Simulation summary

InGaZnO4 (amorphous, quench rate = 270 K/ps), Ga atom (bonded to 4 O; 3.11 Å from the defect) at an O vacancy holding one H (charge +1; as H on metal; the missing O was bonded to 1 In and 2 Zn; nearest metals Zn at 1.8 Å, In at 2.2 Å, Zn at 2.3 Å, In at 2.8 Å and Ga at 3.1 Å) by HSE06 on r2SCAN geometries (remark: such values missed their lab check; a learned potential made the glass; includes a lasting rearrangement of the glass) -> quadrupole coupling C_Q of ⁷¹Ga -21.2 MHz
Si_3≡Si• near SiO2 on Si0.75Ge0.25(001) strained to the Si lattice, 0.8 Å into the Si0.75Ge0.25 from interface 2, total charge 0, reaction: Si-H + HF → Si-F + H2 by r2SCAN+rVV10 (remark: one path at one site in one model; not checked against measurements) -> energy of the initial state relative to the neutral passivated site alone and HF in the gas -0.19 eV, energy of the transition state relative to the neutral passivated site alone and HF in the gas 1.23 eV, energy of the final state relative to the neutral passivated site alone and HF in the gas -0.54 eV, reaction energy from separated reactants to separated products -0.99 eV
(30-35) twin in MoP (WC prototype) by r²SCAN (remark: not checked against measurements) -> work of separation to the crystal's plain, relaxed faces 3.43 J/m², work of cleaving the perfect crystal on the boundary's planes 4.89 J/m²
gas-phase addition of BH3 to VOCl3 to form VH(BH2O)Cl3 by transition-state theory with Eckart tunneling on ωB97M-V//ωB97X-D3(BJ) (remark: not checked against measurements; one step's saddle wasn't found in DFT; overstated, as the saddle lies below the reactants; may be far slower at low pressure) -> log10 of the reaction probability per collision (100 °C, high-pressure limit) -3.8, log10 of the reaction probability per collision (200 °C, high-pressure limit) -3.9, log10 of the reaction probability per collision (300 °C, high-pressure limit) -4.0, log10 of the reaction probability per collision (400 °C, high-pressure limit) -4.0
Cu(111) (clean surface), tetrakis(dimethylamido)hafnium adsorbed on a full inhibitor layer of butyl(dimethylamino)dimethylsilane (bound by SiMe2(nBu)(NMe2) → SiC8H20N* + ½ H2; 1.3 per nm²), less one molecule per cell,, 1.48 nm² cell by optB88-vdW//r2SCAN+rVV10 (remark: not checked against measurements) -> molecular adsorption energy (negative if bound) -1.39 eV
reaction Al(Me-amd)(CH3)2* → Al(Me-amd)(CH3)* + CH3* on Ru(10-11), Me-amd: N,N'-dimethylacetamidinate by RPBE//rev-vdW-DF2 (remark: the saddle is mainly another motion than the bond's breaking) -> activation barrier from the adsorbed reactant 0.11 eV, energy of the transition state relative to the gas-phase reactant -0.32 eV
interstitial oxygen in a stack of amorphous SiO2 sandwiched between TaN(001) electrodes with 4.0 more O atoms per nm², 3.3 Å inside the electrode from interface 1, 8.0×10¹³ per cm² by GGA-PBEsol (remark: one site in one model; only its sign was checked against measurements) -> shift of the electron barrier (positive if the effective work function rises) -0.35 eV
amorphous In-Ga-Zn oxide (In:Ga:Zn = 1:3:6), Zn atom (bonded to 4 O; 2.74 Å from the defect) at interstitial H (charge -1; as a hydroxyl; nearest metals Zn at 2.4 Å, Zn at 2.4 Å, Zn at 2.6 Å, Zn at 2.7 Å and In at 2.7 Å) by r²SCAN (remark: not checked against measurements; a learned potential made the glass; it may ionize in a larger cell; metals trap two of the electrons, and in HSE06 such forms are almost never as stable as charge +1; without the cell's charged background, about 0.2 eV higher per unit of positive charge; with the core hole its sign may differ) -> initial-state Zn 1s binding-energy shift (relative to its element's mean in the defect-free film) -0.04 eV, initial-state Zn 1s binding-energy shift (relative to the same atom without the defect) -0.10 eV
vacancy-compensated Al-doped Pca2₁ ZrO2, Al on 6.25% of cation sites and vacancies on 1.56% of O sites, (001) film at +1% biaxial strain, one quasi-random Zr30Al2O63 cell, uniform polarization reversal with oxygen crossing the cation planes, through Pbcm by HSE06 on r2SCAN+rVV10 geometries -> calculated band gap (at the transition state) 4.9 eV
isolated neutral C–Mg atom pair, lowest electronic state found, relative to the separate atoms by scalar-relativistic CCSD(T) (remark: not checked against measurements) -> interaction energy (1.3 Å apart) 7.931 eV, interaction energy (1.4 Å apart) 4.653 eV, interaction energy (1.5 Å apart) 2.293 eV, interaction energy (1.6 Å apart) 0.727 eV, interaction energy (1.8 Å apart) -0.877 eV, interaction energy (2 Å apart) -1.353 eV
Mo self-diffusion along the Σ19 (116)[1-10] symmetric tilt grain boundary in bcc Mo by r²SCAN (remark: this method missed its lab check) -> activation energy including any defect formation (along [1-10]) 1.15 eV
4H-carborundum [#186], iron on the carbon site, 4H polytype, quasi-cubic (k) C site, neutral, Fe relaxed off the site, like an interstitial beside a vacancy by GGA-PBEsol (remark: from a small supercell, whose images affect the defect strongly) -> on-site force constant of Fe (softest direction) 12.1 eV/Å², on-site force constant of Fe (intermediate direction) 26.7 eV/Å², on-site force constant of Fe (stiffest direction) 26.9 eV/Å²
adsorbed AlCl3 on a bare β-Mo2N (001) surface, coverage 0.69 per nm², intact by vdW-DF2 (remark: the surface is metastable, as it has a lower form) -> shortest bond from adsorbate Al to surface Mo 2.74 Å
SiCl2I2 adsorbed on Ru/Si-terminated CsCl-type RuSi(110) by detailed balance with unit sticking on optB88-vdW//rev-vdW-DF2 (remark: the same calculation in rev-vdW-DF2 missed its lab check on binding energies; some starts fell apart, so it may be short-lived) -> log10 of the desorption rate constant in s⁻¹ (200 °C) 6.3, log10 of the desorption rate constant in s⁻¹ (300 °C) 8.1, log10 of the desorption rate constant in s⁻¹ (400 °C) 9.3
Ir(111) slab with a p(2×2) array of O adatoms in threefold fcc positions (¼ monolayer), surface Ir atom (bonded to O and 9 Ir, and to C of the adsorbate; 1.0 Å below the adsorbate-free surface's top heavy atom) beside the adsorbed product of the step Pt(MeCp)Me3 → C9H15Pt* + H* (Pt(MeCp)Me3 dissociates at a C-H bond of the ring's methyl), coverage 0.98 per nm² by r2SCAN ΔSCF on r2SCAN+rVV10 geometries (remark: its lab check passed, but had no case like this; the product may have lower forms) -> core-level Ir 4f7/2 binding energy (from the Fermi level, calibrated to one measured line) 60.87 eV, core-level Ir 4f7/2 binding-energy shift (relative to the substrate's own line) 0.06 eV, initial-state part of the Ir 4f7/2 shift (relative to the substrate's own line) -0.13 eV, final-state (screening) part of the Ir 4f7/2 shift (relative to the substrate's own line) 0.19 eV
gaseous 1,4-C6H4F2, name: 1,4-difluorobenzene by B2GP-PLYP-D3(BJ)//ωB97X-D3(BJ) -> vertical ionization energy 9.31 eV, adiabatic ionization energy 9.03 eV